Calculated properties

When Sc₅Ni₄Ru [P4/mmm] is calculated with r2SCAN meta-GGA, the N(EF) is 0.59 per eV per atom.
When BaHfZn₄ [P6/mmm] is calculated with r2SCAN meta-GGA, the average atomic basin volume of barium from Bader analysis is 30.7 Å³, the average atomic basin volume of hafnium from Bader analysis is 16.0 Å³ and the average atomic basin volume of zinc from Bader analysis is 21.1 Å³.